hexagonal CaPtP (space group P6_3/mmc, no. 194)
functional: DFT (r2SCAN)
out-of-plane (c-axis) ρλ product: 80.81 10⁻¹⁶ Ω m²

tetragonal BaAgGaGe2 (space group I-4m2, no. 119)
functional: DFT (PBEsol)
out-of-plane (c-axis) ρλ product: 33.60 10⁻¹⁶ Ω m²